| Formula | System | Method | Remark | Activation barrier (from the adsorbed state) [eV] | Transition-state energy (relative to the separated reactants) [eV] | Reverse barrier (from the adsorbed products) [eV] | Overall barrier (largest rise from any state to a later one, desorption included) [eV] |
|---|---|---|---|---|---|---|---|
| α-cristobalite SiO2(101) with 4.9 single silanols per nm² | reaction O-H* + VCl4 → O-VCl3* + HCl (first ligand exchange), 1.63 nm² cell | r2SCAN+rVV10 | this method missed its lab check on barriers | 0.63 | -0.02 | 0.32 | 0.65 |